Computed values

According to r2SCAN-D4//PBE0-D3(BJ), the gas-phase reaction Pd(iPrCp)2 → Pd(iPrCp) + iPrCp (remark: not checked against measurements; a ground state's spin is unsure) has a bond dissociation enthalpy at 298 K of 262.2 kJ/mol.
At the CCSD(T)//PBE0-D3(BJ) level, the gas-phase reaction BF(OH)2 → BF(OH) + OH (remark: not checked against measurements) shows a bond dissociation enthalpy at 298 K of 618.5 kJ/mol.
According to PBE0-D3(BJ), the gas-phase reaction P(NHtBu)3 → P(NHtBu)2 + NHtBu (remark: not checked against measurements) has a bond dissociation enthalpy at 298 K of 299.9 kJ/mol and a reaction entropy at 298 K and 1 bar of 226 J/(mol K).
At the ωB97M(2)//PBE0-D3(BJ) level, the gas-phase reaction GeCl3(NHiPr) → GeCl3 + NHiPr (remark: not checked against measurements) shows a bond dissociation enthalpy at 298 K of 342.5 kJ/mol.
According to r2SCAN-D4//PBE0-D3(BJ), the gas-phase reaction AlH2(OMe) → AlH2 + OMe (remark: not checked against measurements) has a bond dissociation enthalpy at 298 K of 452.5 kJ/mol.
According to PBE0-D3(BJ), the gas-phase reaction BiH2(iPr) → BiH2 + iPr (remark: not checked against measurements) has a bond dissociation enthalpy at 298 K of 172.6 kJ/mol and a reaction entropy at 298 K and 1 bar of 175 J/(mol K).
At the CCSD(T)//PBE0-D3(BJ) level, the gas-phase reaction ZrCl3(OMe) → ZrCl2(OMe) + Cl (remark: not checked against measurements) shows a bond dissociation enthalpy at 298 K of 479.5 kJ/mol.
According to ωB97M(2)//PBE0-D3(BJ), the gas-phase reaction AsCl2(OH) → AsCl2 + OH (remark: not checked against measurements) has a bond dissociation enthalpy at 298 K of 361.0 kJ/mol.
At the r2SCAN-D4//PBE0-D3(BJ) level, the gas-phase reaction Ga(NiPr2)3 → Ga(NiPr2)2 + NiPr2 (remark: not checked against measurements) shows a bond dissociation enthalpy at 298 K of 250.3 kJ/mol.
At the ωB97M(2)//PBE0-D3(BJ) level, the gas-phase reaction Zn(acac)2(PH3) → Zn(acac)2 + PH3 (acac: acetylacetonato) (remark: not checked against measurements; a ligand is only loosely held) shows a bond dissociation enthalpy at 298 K of 10.6 kJ/mol.
According to ωB97M-V//PBE0-D3(BJ), the gas-phase reaction Mo(EtCp)2H2 → Mo(EtCp)H2 + EtCp (remark: not checked against measurements; unsure, as CCSD(T) disagrees; a ground state's spin is unsure) has a bond dissociation enthalpy at 298 K of 481.1 kJ/mol, a Gibbs energy of reaction at 298 K and 1 bar of 401 kJ/mol, a Gibbs energy of reaction at 500 K and 1 bar of 346 kJ/mol and a Gibbs energy of reaction at 700 K and 1 bar of 290 kJ/mol.
At the CCSD(T)//PBE0-D3(BJ) level, the gas-phase reaction ZnEt2(PMe3) → ZnEt2 + PMe3 (remark: not checked against measurements) shows a bond dissociation enthalpy at 298 K of 34.0 kJ/mol.